- ZrTiSn in P4/nmm, Na replacing Zr, 1 of 8 replaced: DFT-PBEsol substitutional energy 2.10 eV